Simulation summary

According to HSE06 hybrid DFT, the (100) face of B₂SeS₂ (I4₁md) (terminated by B (out of BS), with S (out of BS) and B₂Se₂S₂ beneath, from the bulk band edges) has an ionization potential of 6.5 eV.

At the r2SCAN+rVV10 level, the (130) face of stannous sulfide (Cmc2₁) (S-terminated, with Sn beneath, from the bulk band edges) shows an ionization potential of 5.4 eV. In the lab, SnS (Pnma) shows an ionisation energy of 4.71 eV (single crystal, 300 K, XPS).

According to r2SCAN+rVV10, the (100) surface of C4H4BrCsN2O3 (P21/c) (ending in Br over CsO, from the bulk band edges) has an ionization potential of 6.1 eV.

At the r2SCAN meta-GGA level, the (113) face of Al₂CaSe₂S₂ (Cccm) (CaAl₂-terminated, with S beneath, from the bulk band edges) shows an ionization potential of 6.3 eV.

At the r2SCAN+rVV10 level, the (111̄) face of ordered GeTe₀.₈Se₀.₂ (C2/m) (terminated by half a plane of Ge, with Te beneath, from the bulk band edges) shows an ionization potential of 4.3 eV.

At the HSE06 hybrid DFT level, the (120) face of tetraindium tritelluride (Pnnm) (terminated by half a plane of Te, with In beneath, from the bulk band edges) shows an ionization potential of 4.6 eV.

According to HSE06 hybrid DFT, the (001) face of ZrAgYS₄ (Imma) (Ag-terminated, with 2 S beneath, from the bulk band edges) has an ionization potential of 5.8 eV.

According to r2SCAN meta-GGA, the (011̄2) face of YInB₂O₆ (R3̄) (terminated by half a plane of O, with half a plane of B₂O₂, half a plane of O and YIn beneath, from the bulk band edges) has an ionization potential of 7.9 eV.

According to r2SCAN+rVV10, the (001) surface of FeSb2Se4 (C2/m) (ending in Se over Sb, from the bulk band edges) has an ionization potential of 4.5 eV.

At the r2SCAN+rVV10 level, the (001) face of AlGaInSb₃ (Imm2) (terminated by half a plane of In, with Sb and Ga beneath, from the bulk band edges) shows an ionization potential of 4.4 eV.

At the r2SCAN meta-GGA level, the (331) face of caesium dodecaborate (Fm3̄) (H-terminated, with half a plane of H, BH (out of B₂H), H (out of BH), B (out of BH), B (out of B₂H), B, CsH, half a plane of H, B, B, H and B beneath, from the bulk band edges) shows an ionization potential of 7.3 eV.

At the r2SCAN+rVV10 level, the (10-1) surface of UO2(SeO3) (P21/m) (ending in Se (out of O2Se) over 2 O, 2 O (out of O2Se) and O, from the bulk band edges) shows an ionization potential of 7.3 eV.